Calculated properties

compound  symmetry  system  functional  result
MgCdSe2  P-4m2  Ag on Cd's site  the study of a defect (r2SCAN+rVV10, against HSE06's band edges, with one trapped carrier's self-interaction removed)  defect's formation energy in mid-gap, under the growth that favours it 0.64 eV
monoclinic GeP  -  aluminum on the germanium site  the study of a defect (r2SCAN+rVV10, against HSE06's band edges)  defect's formation energy in mid-gap, under the growth that favours it 0.50 eV
La3GaO6  Cmc21  interstitial Cu  the study of a defect (r2SCAN, against HSE06's band edges)  defect's formation energy in mid-gap, under the growth that favours it 2.16 eV; mid-gap cost of interstitial Cu from its element 2.16 eV
Li2CdCl4  Imma  interstitial H  the study of a defect (r2SCAN, against HSE06's band edges)  defect's formation energy in mid-gap, under the growth that favours it 1.45 eV
iridarsenite (IrAs2)  P21/c  interstitial H  the study of a defect (r2SCAN, against HSE06's band edges)  defect's formation energy in mid-gap, under the growth that favours it 1.75 eV
ordered GeSe0.25S0.75  P-1, #2  tin on the selenium site  the study of a defect (r2SCAN+rVV10, against HSE06's band edges)  defect's formation energy in mid-gap, under the growth that favours it 2.22 eV
monoclinic Ga2CaO4  -  silver on the calcium site  the study of a defect (r2SCAN, against HSE06's band edges)  defect's formation energy in mid-gap, under the growth that favours it 1.55 eV
SnHgAg2TeS3  Cm, #8  interstitial copper atom  the study of a defect (r2SCAN+rVV10, against HSE06's band edges)  defect's formation energy in mid-gap, under the growth that favours it 0.60 eV; interstitial's formation energy in mid-gap, from its element 0.24 eV
Cd5Se4S  P3m1  Cu on Cd's site  the study of a defect (r2SCAN+rVV10, against HSE06's band edges, with one trapped carrier's self-interaction removed)  defect's formation energy in mid-gap, under the growth that favours it 0.43 eV
BeZnSi2N4  I-4, #82  interstitial magnesium atom  the study of a defect (r2SCAN, against HSE06's band edges)  defect's formation energy in mid-gap, under the growth that favours it 5.87 eV; interstitial's formation energy in mid-gap, from its element 4.26 eV
rock salt MgSe  -  arsenic on the selenium site  the study of a defect (r2SCAN, against HSE06's band edges)  defect's formation energy in mid-gap, under the growth that favours it 0.83 eV
Cd2HgS3  Cc, #9  nitrogen on the sulfur site  the study of a defect (r2SCAN+rVV10, against HSE06's band edges)  defect's formation energy in mid-gap, under the growth that favours it 4.02 eV
MgCd4Te5  I-4m2  Sb on Te's site  the study of a defect (r2SCAN+rVV10, against HSE06's band edges, with one trapped carrier's self-interaction removed)  defect's formation energy in mid-gap, under the growth that favours it 0.60 eV
ordered Sc0.25Al0.75N  Amm2, #38  beryllium on the aluminum site  the study of a defect (r2SCAN, against HSE06's band edges, with one trapped carrier's self-interaction removed)  defect's formation energy in mid-gap, under the growth that favours it 1.77 eV
ordered In1.5Ga0.5O3  Ia-3, #206  interstitial nitrogen atom  the study of a defect (r2SCAN, against HSE06's band edges)  defect's formation energy in mid-gap, under the growth that favours it 4.30 eV; interstitial's formation energy in mid-gap, from its element 3.27 eV
hexagonal La2O3  -  interstitial manganese atom  the study of a defect (r2SCAN, against HSE06's band edges)  defect's formation energy in mid-gap, under the growth that favours it 1.83 eV; interstitial's formation energy in mid-gap, from its element 1.83 eV
10H-SiC  P3m1, #156  gallium on the silicon site  the study of a defect (r2SCAN, against HSE06's band edges)  defect's formation energy in mid-gap, under the growth that favours it 1.33 eV
inverse spinel Zn2SnO4  Imma  interstitial Na  the study of a defect (r2SCAN, against HSE06's band edges)  defect's formation energy in mid-gap, under the growth that favours it 0.58 eV; interstitial's formation energy in mid-gap, from its element -0.99 eV
sinoite (Si2ON2)  -  selenium on the nitrogen site  the study of a defect (r2SCAN, against HSE06's band edges)  defect's formation energy in mid-gap, under the growth that favours it 3.50 eV
SnBeAsP  Cc, #9  iridium on the tin site  the study of a defect (r2SCAN, against HSE06's band edges)  defect's formation energy in mid-gap, under the growth that favours it 2.94 eV
MgCu2SiSe3S  Cm, #8  nitrogen on the selenium site  the study of a defect (r2SCAN, against HSE06's band edges, with one trapped carrier's self-interaction removed)  defect's formation energy in mid-gap, under the growth that favours it 2.14 eV
BeGeN2  Pna2_1, #33  interstitial carbon atom  the study of a defect (r2SCAN, against HSE06's band edges)  defect's formation energy in mid-gap, under the growth that favours it 5.85 eV; interstitial's formation energy in mid-gap, from its element 5.85 eV
InP  -  chromium on the indium site  the study of a defect (r2SCAN+rVV10, against HSE06's band edges)  defect's formation energy in mid-gap, under the growth that favours it 1.60 eV
Bi3AsTe6  R3m, #160  interstitial oxygen atom  the study of a defect (r2SCAN+rVV10, against HSE06's band edges)  defect's formation energy in mid-gap, under the growth that favours it 0.97 eV; interstitial's formation energy in mid-gap, from its element -1.18 eV
Ra5Si2N6  P2_12_12_1, #19  potassium on the radium site  the study of a defect (r2SCAN, against HSE06's band edges, with one trapped carrier's self-interaction removed)  defect's formation energy in mid-gap, under the growth that favours it 1.28 eV
Cu2SiTe3  Cc, #9  interstitial magnesium atom  the study of a defect (r2SCAN+rVV10, against HSE06's band edges)  defect's formation energy in mid-gap, under the growth that favours it 2.44 eV; interstitial's formation energy in mid-gap, from its element 0.53 eV
GaN  -  silver on the gallium site  the study of a defect (r2SCAN, against HSE06's band edges, with one trapped carrier's self-interaction removed)  defect's formation energy in mid-gap, under the growth that favours it 5.64 eV
M-fergusonite NbLuO4  -  interstitial lithium atom  the study of a defect (r2SCAN, against HSE06's band edges, with one trapped carrier's self-interaction removed)  defect's formation energy in mid-gap, under the growth that favours it -0.04 eV; interstitial's formation energy in mid-gap, from its element -1.49 eV
CuBC4N4  P-43m, #215  silicon on the nitrogen site  the study of a defect (r2SCAN, against HSE06's band edges, with one trapped carrier's self-interaction removed)  defect's formation energy in mid-gap, under the growth that favours it 7.14 eV
Ag3PS4  Pmn2_1, #31  palladium on the silver site  the study of a defect (r2SCAN, against HSE06's band edges)  defect's formation energy in mid-gap, under the growth that favours it 1.01 eV
ordered MgTe0.5Se0.5  R3m, #160  germanium on the selenium site  the study of a defect (r2SCAN+rVV10, against HSE06's band edges)  defect's formation energy in mid-gap, under the growth that favours it 2.40 eV
Bi6Ca4O13  Amm2, #38  interstitial ruthenium atom  the study of a defect (r2SCAN, against HSE06's band edges)  defect's formation energy in mid-gap, under the growth that favours it 2.09 eV; mid-gap cost of interstitial Ru from its element 2.09 eV